isolated slab with 6 metal-atom layers built from bulk P21/c Hf$_{0.5}$Zr$_{0.5}$O$_2$ in the ($\bar{1}$11) orientation, plane-by-plane Hf–Zr alternation, no passivation, Mg_Hf ×1 and V_O ×1 per 44 Å², dopants in the second cation plane by r2SCAN on r2SCAN+rVV10 geometries (remark: not checked against measurements; includes a move of the O vacancy to the surface) -> Mg doping energy relative to NaCl-structure MgO as reactant and monoclinic HfO$_2$ as product 1.338 eV per Mg, doping-induced shift of the dopant-side vacuum level relative to the far-side vacuum level -0.70 eV